- β-Si3N4(0001) with 6.0 F and 6.0 NH per nm², recoil ejection of NH from the surface, kick along the outward normal to the group NH as a whole, which has 2 N-Si bonds to the surface and whose N lies 1.32 Å below the highest atom, 1.50 nm² cell at 0 K, one trajectory after a recoil of 12.06 eV: r2SCAN molecular dynamics magnetic moment within the NH's atomic spheres (at 4.46 fs) 0.00 μB, magnetic moment within the NH's atomic spheres (at 9.73 fs) 0.00 μB, magnetic moment within the NH's atomic spheres (at 16.45 fs) 0.38 μB, magnetic moment within the NH's atomic spheres (at 24.87 fs) 0.88 μB, magnetic moment within the NH's atomic spheres (at 35.13 fs) 0.97 μB, magnetic moment within the NH's atomic spheres (at 47.59 fs) 1.12 μB